{"formula": "TiW", "sg": "Fd-3m, no. 227", "xc": "r²SCAN", "magnetization M [Bohr magnetons per atom]": 0.4}
{"formula": "BeCO₃ (beryllium carbonate)", "sg": "P3₁21, no. 152", "experimental value": "BeCO3 (phase not stated): formation enthalpy -245 kcal/mol (298.15 K)", "xc": "PBE", "formation energy [eV per atom]": -1.9}
{"formula": "CdCl2-type manganous chloride", "xc": "r²SCAN+rVV10", "max. atomic moment [Bohr magnetons]": 4.43, "net magnetization [T]": 0.00, "magnetic energy difference ΔE = E_other − E_FM (lowest-energy other order) [meV per magnetic atom]": -4}
{"formula": "ordered CsBr₀.₅Cl₀.₅", "sg": "P4/mmm, no. 123", "xc": "r²SCAN+rVV10", "crystallographic density D_x [g/cm^3]": 4.35, "formation energy with respect to competing phases [meV per atom]": 4, "cohesive energy [eV per atom]": 3.28}
{"formula": "Tl₃SrInTe₃", "sg": "Fmm2, no. 42", "xc": "r²SCAN+rVV10", "formation energy [eV per atom]": -0.7}
{"formula": "YCuTeS", "sg": "Pnma, no. 62", "xc": "r²SCAN+D4", "crystallographic density D_x [g/cm^3]": 5.35, "formation energy with respect to competing phases [meV per atom]": 50}
{"formula": "BaSbAs", "sg": "Cmmm, no. 65", "xc": "r²SCAN+rVV10", "formation energy [eV per atom]": -0.9}
{"formula": "BaHfWO₆", "sg": "P312, no. 149", "xc": "PBE0", "computed direct gap E_g^dir [eV]": 5.68, "crystallographic density D_x [g/cm^3]": 6.95, "formation energy with respect to competing phases [meV per atom]": 78}